With DFT (PBEsol), we obtain for InNbTi (space group I4mm) a volume per atom of 18 Å^3/atom.

Calculations on Ca4MgS5 (space group Immm) with hybrid DFT (HSE06) yield a volume per atom of 22 Å^3/atom.